Crystal  Method  Remark  Common logarithm of the limiting high-pressure reaction probability per collision at 100 °C  Common logarithm of the limiting high-pressure reaction probability per collision at 200 °C  Common logarithm of the limiting high-pressure reaction probability per collision at 300 °C  Common logarithm of the limiting high-pressure reaction probability per collision at 400 °C
gas-phase conversion of In(CH3)(OH)2 to In(OH)3 via protonolysis by H2O with release of CH4  transition-state theory with Eckart tunneling on ωB97M-V//ωB97X-D3(BJ)  this method missed its lab check on rates  -14.9  -12.8  -11.3  -10.2